First-principles data

Q: What does HSE06 give for GaAlO3 (space group Pna21)?
A: The volume is 9.5 Å³ per atom.

Q: What does r2SCAN+U give for WAs2O7 (space group C2)?
A: The bulk modulus K is 26 GPa.

Q: What does PBEsol give for CuIn31P31I (space group R3m)?
A: The shear modulus μ is 31 GPa and the Young's modulus is 80 GPa.

Q: What does HSE06+D3 give for TlAuS2 (space group P42/m)?
A: The computed energy band gap is 2.47 eV.